Calculated properties

crystal  space group  theory  average Zn-site bond length (4 nearest neighbors) [Å]
monoclinic Zn₆S₂Te₃Se  Cm  GGA-PBEsol  2.502
monoclinic Zn₈S₆TeSe  Pm  r²SCAN  2.391
Zn3BiClI2  Pm  r²SCAN  2.648
monoclinic Zn₂Cd₃SeS₄  Cm  r²SCAN  2.395